Calculated properties

Within mBEEF, the MnFeGe(010) surface in Pmmn (5.7 Å thick film) is found to have a density of states within about 0.2 eV of the Fermi level of 0.548 states/eV per atom, a spin polarisation near the Fermi level of -22.59 % and a largest spin moment on one atom of 4.041 μB. Pb_Sn in a sheet of SnPt2Se6 (1/4 substitution) was studied in revTPSS, where its ionization energy equals 5.9 eV.